At the r2SCAN+rVV10 level, tetragonal (P42/nmc) Hf<sub>0.5</sub>Zr<sub>0.5</sub>O<sub>2</sub>:Sr with Sr at a cation-site fraction of 6.25% and compensating V_O at an O-site fraction of 3.12% (in-plane lattice fixed to the polar phase's (111) plane at 0% biaxial strain, most stable orientation of this phase, one Hf<sub>15</sub>Zr<sub>15</sub>Sr<sub>2</sub>O<sub>62</sub> special quasirandom structure) (remark: the tetragonal cell is distorted, and is tetragonal only on average) shows a mass density ρ of 7.973 g/cm^3 and an effective IR-active phonon frequency of 243 cm⁻¹.
According to DD-PBE0, H_i in a-In-Zn-O (In:Zn = 1:5) (number of atoms: 150, sample index: 2) (remark: a learned potential made the glass; the activation energy is too high, to judge by measurements) has a migration energy for long-range transport measured from the global-minimum site, charge state +1 of 1.30 eV.
At the PBE0-D3(BJ)//ωB97X-D3(BJ) level, the gas-phase dissociative ionization e⁻ + MoCl4(OEt) → MoCl4 + OEt⁺ (rearranged) + 2 e⁻ (remark: not checked against measurements) shows a thermochemical onset at 0 K of 8.57 eV.
At the ωB97M(2)//PBE0-D3(BJ) level, the gas-phase reaction Sn(acac)2 + H2O → Sn(OH)(acac) + Hacac (acac: acetylacetonato) (remark: not checked against measurements) shows an enthalpy of reaction at 298 K of 42.5 kJ/mol.
At the LAK on r2SCAN geometries level, an O atom (bonded to 2 In and 2 Zn at 2.00 to 2.21 Å) in amorphous indium gallium zinc oxide with an atomic ratio of In:Ga:Zn = 3:1:1 (defect-free, melt-quenched sample 2) (remark: such values missed their lab check; a learned potential made the glass; the sign means little, as η is near 1) shows a C_Q (e²qQ/h) of ¹⁷O of -2.04 MHz.
At the PBE0-D3(BJ)//ωB97X-D3(BJ) level, the gas-phase dissociative electron attachment e⁻ + NiMe2 → NiMe + CH3⁻ (remark: not checked against measurements; a ground state's spin is unsure) shows a thermochemical onset at 0 K of 1.93 eV.
According to a collision-limit estimate on ωB97M(2)//PBE0-D3(BJ), the gas-phase reaction [SnMe2]2 → 2 SnMe2 (remark: not checked against measurements) has an upper bound on log10(k∞/s⁻¹) at 200 °C of 4.2, an upper bound on log10(k∞/s⁻¹) at 300 °C of 6.6 and an upper bound on log10(k∞/s⁻¹) at 400 °C of 8.3.
At the r2SCAN on HSE06 geometries level, an Al–vacancy defect pair (Al<sub>Zn</sub>–V<sub>In</sub>) in monoclinic InGaZnO<sub>4</sub> (IGZO) (P2/m) (Ga and Zn ordered in rows, charge -1, spin 1/2, on the In site with 6 O at a mean 2.19 Å, about Cs symmetry, nucleus: Ga with 5 O at 1.87 to 2.17 Å, 3.7 Å from the atom with the most spin, mean of 2 alike) (remark: the isotropic part lacks core polarization; in a test radical the isotropic part was over 25% off the all-electron value) shows a gallium-69 contact hyperfine constant of -6.37 MHz and a b(⁶⁹Ga) (axial hf term, A∥ = a + 2b) of 0.33 MHz.
According to HSE06 (partly with r2SCAN force constants) + T-matrix and Boltzmann transport, an interstitial Cu atom in bixbyite indium oxide (Ia-3) (q = +1, n<sub>def</sub> = 1 × 10²⁰ cm⁻³, no scattering by free carriers) (remark: the same calculation in r2SCAN missed its lab check on dopants that give free carriers; the defect's scattering is probably a little low) has a LTC at room temperature with a 20 nm boundary MFP of 3.17 W m-1 K-1, a LTC at room temperature with a 100 nm boundary MFP of 4.42 W m-1 K-1 and a LTC at room temperature with a 1000 nm boundary MFP of 6.29 W m-1 K-1.
At the ωB97M-V//r2SCAN+rVV10 level, the reaction O-H* + O-InMe2* → (O)2InMe* + CH4 (later ligand exchange; following O-H* + InMe3 → O-InMe2* + CH4; the grafted In is bonded to one O and one OH of the surface) on α-phase Al<sub>2</sub>O<sub>3</sub>(0001) surface after hydroxylation, with an areal density of bridging OH of 15.3 nm⁻² (slab model with a 1.37 nm² lateral cell) (remark: r2SCAN+rVV10 missed its lab check on barriers) shows a ΔE‡ of 1.10 eV and an energy barrier of the reverse surface reaction, from adsorbed products of 1.69 eV.
According to DFT-HSE06, orthorhombic NbNiP<sub>2</sub> (Pnma) (relaxed using the r2SCAN functional, b the shortest axis and c the longest) has a ballistic-limit conductance per cross-sectional area, current crossing the (111) plane of 0.285 ×10¹⁵ S/m².
At the HSE06 on r2SCAN geometries level, an In atom (neighbours O at 2.04, 2.05, 2.05 and 2.12 Å; nearest metal Ga at 3.28 Å; 2.5 Å from the defect) at an O vacancy (charge +1; the missing O was bonded to 3 In and 1 Ga; nearest metals In at 1.9 Å, In at 2.3 Å, In at 2.5 Å, Ga at 2.8 Å and In at 3.8 Å) in amorphous In-Ga-Zn oxide (In:Ga:Zn = 3:2:1) (remark: a learned potential made the glass; it may ionize in a larger cell; this form is never the stable one in HSE06) shows a s contribution to the local spin moment in the PAW sphere of 0.009 electrons, a p contribution to the atom's net spin in its projector augmented-wave (PAW) sphere of 0.003 electrons and a d contribution to the atomic spin moment inside the PAW sphere of 0.003 electrons.
At the DFT-r2SCAN level, a Ga atom (bonded to 4 O at 1.79 to 1.87 Å) in amorphous indium gallium zinc oxide with an atomic ratio of In:Ga:Zn = 1:1:4 (defect-free, melt-quenched sample 1) (remark: such values missed their lab check; a learned potential made the glass) shows a ⁷¹Ga quadrupole coupling constant (C_Q) of -13.5 MHz and an asymmetry parameter η of the electric field gradient tensor of 0.62.
At the r2SCAN on r2SCAN+rVV10 geometries level, the reaction Si-O + H2 → Si-H + H-O of one molecule with one Si-O bond in OH-containing amorphous SiO<sub>2</sub> (OH/Si molar ratio 1/6, cell composition Si<sub>36</sub>O<sub>75</sub>H<sub>6</sub>) (via the lowest-energy TS located among the bonds studied) (remark: barely checked against measurements; the glass is a bond-switching model; probably about 0.2 eV too low, to judge by coupled cluster on molecules) shows a reaction barrier measured from the molecule's most stable state beside the bond of 2.15 eV.
According to LAK on r2SCAN geometries, an O atom (bonded to 2 In and 2 Ga; 3.42 Å from the defect) at interstitial H (charge -1; as a hydroxyl; nearest metals In at 2.8 Å, In at 2.8 Å, In at 2.9 Å, In at 3.0 Å and In at 3.1 Å) in amorphous indium gallium zinc oxide with an atomic ratio of In:Ga:Zn = 2:1:1 (remark: such values missed their lab check; a learned potential made the glass; it may ionize in a larger cell; metals trap two of the electrons, and in HSE06 such forms are almost never as stable as charge +1; includes a lasting rearrangement of the glass) has a C_Q (e²qQ/h) of ¹⁷O of -2.80 MHz.
At the PBEsol on rescaled r2SCAN geometries (VASP) level, one As atom replacing one C atom at the (3,1)-type single Shockley SF on (0001) in hexagonal SiC (silicon carbide) (P6<sub>3</sub>mc) (4H, Zhdanov sequence running toward the Si face, q = +1, with respect to the same defect at the bulk cubic site on the polar fault's low-energy side) (remark: not checked against measurements; uncertain by about 0.005 eV from the potential step across the fault) shows a site energy at 0.9 Å from the fault center toward the cation face (cubic stacking) of 0.108 eV, a site energy at 1.6 Å from the fault center toward the anion face (cubic stacking) of 0.012 eV and a relative energy of the site in a hexagonally stacked layer 4.1 Å from the fault centre towards the anion-terminated face of 0.012 eV.
According to DFT-r2SCAN, the Al adatom on Al/Ni-terminated D513 Ni2Al3(11-20) (bulk-truncated surface) (remark: not checked against measurements; its lowest form is Al on Ni's site plus Ni adatom; this ideal face wouldn't be stable in equilibrium) has a ν<sub>0</sub> across [001] from the Vineyard formula of 9.5 THz and a magnitude of the imaginary frequency at the saddle point, across [001] of 1.2 THz.
At the transition-state theory on optB88-vdW//r2SCAN+rVV10 level, the reaction [C5H14NSi]* + AlCl3 → Cl* + [C5H14NSi]AlCl2* at a full inhibitor layer of (dimethylamino)trimethylsilane (bound by SiMe3(NMe2) → SiC5H14N* + ½ H2; 1.9 per nm²) on clean Ru(0001) (10 Pa gas pressure, 1.57 nm² cell) (remark: not checked against measurements; from a constrained structure, not a true saddle; with estimated vibrations) shows a lg(k/s⁻¹) for the reaction starting from the adsorbed state, 250 °C of -6.0.
At the DFT (LDA) level, wurtzite GaN doped with 16.7% Lu on the cation sites ((0001) monodomain film, in-plane biaxial strain -1%, a single quasi-random Ga<sub>40</sub>Lu<sub>8</sub>N<sub>48</sub> configuration) (remark: not checked against measurements) shows a piezoelectric modulus e<sub>33</sub> of 1.04 C/m², a piezoelectric modulus e<sub>31</sub> of -0.57 C/m², a piezoelectric modulus e<sub>15</sub> of -0.37 C/m² and a piezoelectric modulus e<sub>31</sub>,f of a laterally clamped film of -0.98 C/m².
At the BEEF-vdW on rev-vdW-DF2 geometries level, an ordered monolayer of the sulfonic acid C12H26O3S (R-SO3H → RSO3* + ½ H2, R = dodecyl) on bare Cu(111) (4.55 molecules per nm², 1 per cell) (remark: not checked against measurements) shows a ΔE<sub>rxn</sub> per molecule (vs uncoated surface + gas, negative if favourable) of -1.40 eV and a bare-substrate work function of 4.98 eV.
At the DFT-r2SCAN level, an O atom (bonded to 2 In, 1 Ga and 1 Zn; 3.92 Å from the defect) at interstitial H (charge +1; as a hydroxyl; nearest metals In at 2.5 Å, Zn at 2.7 Å, In at 2.8 Å, Ga at 2.9 Å and In at 3.1 Å) in amorphous indium gallium zinc oxide with an atomic ratio of In:Ga:Zn = 2:1:2 (remark: such values missed their lab check; a learned potential made the glass; the sign means little, as η is near 1) shows a C_Q (e²qQ/h) of ¹⁷O of 3.02 MHz and an asymmetry parameter η of the electric field gradient tensor of 0.96.
According to scalar-relativistic r2SCAN, an isolated Mn⁰–Rb⁰ atom pair (lowest state identified, negative values mean the rubidium end is negative) has a dipole moment function μ(R) at R = 2 Å of 5.61 D, a dipole moment function μ(R) at R = 2.2 Å of 5.77 D, a dipole moment function μ(R) at R = 2.4 Å of 5.96 D, a dipole moment function μ(R) at R = 2.6 Å of 6.17 D, a dipole moment function μ(R) at R = 2.8 Å of 6.41 D and a dipole moment function μ(R) at R = 3 Å of 6.67 D.
At the LAK on r2SCAN geometries level, an O vacancy (charge +1; the missing O was bonded to 3 Ga; nearest metals Ga at 1.7 Å, Ga at 1.9 Å, Ga at 2.4 Å, Ga at 3.3 Å and Ga at 3.6 Å) in amorphous Ga<sub>2</sub>O<sub>3</sub> (a-Ga<sub>2</sub>O<sub>3</sub>) (remark: not checked against measurements; a learned potential made the glass; this form is never the stable one in HSE06) shows an In, Ga and H hyperfine-induced ESR width (SD of the full spectrum about its centre) of 58.6 mT, a residual In, Ga and H hyperfine-induced ESR width without the dominant nucleus (SD of the full spectrum about its centre) of 38.7 mT and an effective fraction of the ~180-atom cell over which the spin is delocalised (participation ratio) of 0.049.
According to ωB97X-D3(BJ), the entrance complex for the WOCl<sub>3</sub> + SiCl<sub>4</sub> abstraction channel of the gas-phase WOCl<sub>4</sub> + SiCl<sub>3</sub> reaction (2S+1 = 2) has a scissile W–Cl bond distance of 2.30 Å, a Mayer bond order of the W–Cl bond broken in the reaction of 1.08, a d(Si–Cl) for the bond formed by the reaction of 3.34 Å and a Mayer bond order (MBO) of the Si–Cl bond created during the reaction of 0.03.
At the r2SCAN+rVV10 level, MoO2Cl2 adsorbed on a full inhibitor layer of (dimethylamino)trimethylsilane (bound by SiMe3(NMe2) + H* → SiC3H9* + C2H7N; 2.7 per nm²), less one molecule per cell, on amorphous MoO3 with 4.1 OH per nm² (a model of molybdenum's native oxide) (1.46 nm² cell) (remark: one patch of a glass that a learned potential made) shows a nearest-neighbour distance from the molecule's Mo to surface O of 2.47 Å, a z-position of the precursor Mo relative to the top heavy atom of the undisturbed layer of -2.4 Å and a net Bader charge on the adsorbed molecule of -0.02 e.
At the RPBE//r2SCAN+rVV10 level, the reaction O-SiMe3* + NH2 → O-SiMe2(CH2)* + NH3 (hydrogen abstraction by a radical; following O-H* + SiMe3(NMe2) → O-SiMe3* + HNMe2; the grafted Si is bonded to one O of the surface) on hydroxylated α-cristobalite SiO<sub>2</sub>(101) with 4.9 single silanols per nm² (slab model with a 1.63 nm² lateral cell) (remark: not checked against measurements) shows an adsorption energy of the reactant before it reacts (negative values mean binding) of -0.14 eV, a ΔE<sub>rxn</sub> from the separated reactants to the separated products of -0.36 eV, an energy of reaction from isolated reactants to adsorbed products, before any product desorbs of -0.34 eV and an energy cost of desorbing the gaseous product from the surface of -0.03 eV.
At the DFT-r2SCAN level, a free-standing (110) slab, 0.72 nm thick, of cubic Al<sub>3</sub>Sc (scandium trialuminide) (Pm-3m) (5-atomic-layer slab, Al termination on both surfaces, ordered O overlayer adsorbed on the upper one at a coverage of 4.2 atoms/nm²) shows a relaxed interlayer distance between layers 1 and 2 from the top of 1.384 Å, a relaxed interlayer distance between layers 2 and 3 from the top of 1.485 Å and a relaxed interlayer distance between layers 3 and 4 from the top of 1.540 Å.
According to r2SCAN+rVV10 with HSE06 band edges, an interstitial P atom in alpha-arsenic triselenide (under the most favourable growth conditions for the dopant, Δμ_P = 0 eV relative to the elemental phase) (remark: a lower state may be missing; not checked against measurements) has an E<sub>form</sub> at the VBM (q = +3) of 0.08 eV, an E<sub>form</sub> at the VBM (q = +2) of 0.69 eV, an E<sub>form</sub> at the VBM (q = +1) of 0.91 eV, an E<sub>form</sub> at the VBM (q = 0) of 1.62 eV, an E<sub>form</sub> at the VBM (q = -1) of 2.48 eV and an E<sub>form</sub> at the VBM (q = -2) of 4.60 eV.
At the r2SCAN+rVV10 level, the reaction Hf-O + NH3 → Hf-NH2 + H-O of one molecule with one Hf-O bond in amorphous HfSiO4 (at one 2.16 Å bond picked as typical, with the attacked Hf bonded to 7 O, and the leaving O to 3 Hf at angles of 90° and 147° to the bond, in the product) (remark: a learned potential made the glass; other bonds change too; the attacked bond doesn't fully break) shows a leaving-group distance d(Hf–O_lg) at the attacked Hf of 2.28 Å, a distance from the molecule-derived N to the attacked Hf site of 2.45 Å, a distance between the N of the molecule and the transferred H of 2.56 Å and a r(leaving O···transferred H) of 0.97 Å.
At the CCSD(T)//ωB97X-D3(BJ) level, the Al(PH3)⁻ + Cl dissociation channel of electron attachment to an isolated AlCl(PH3) molecule (remark: not checked against measurements) shows a thermochemical onset at 0 K of 4.52 eV.
At the DFT-PBEsol level, wurtzite AlN with Sc on 25% of the cation sites ((0001) film at +1% biaxial strain, one quasi-random Al36Sc12N48 cell, uniform polarization reversal through the layered hexagonal structure) (remark: not checked against measurements) shows a polarization reversal barrier of 175.9 meV per formula unit and a reaction energy of polarization switching, E<sub>final</sub> − E<sub>initial</sub>, without dopant rearrangement of 3.3 meV per formula unit.
At the rev-vdW-DF2 level, tetragonal V<sub>3</sub>P (P4<sub>2</sub>/n) (remark: not checked against measurements) shows a harmonic Gibbs free energy of formation at 200 °C from solid V and black phosphorus of -0.633 eV per atom, a harmonic Gibbs free energy of formation at 300 °C from solid V and black phosphorus of -0.625 eV per atom and a harmonic Gibbs free energy of formation at 400 °C from solid V and black phosphorus of -0.618 eV per atom.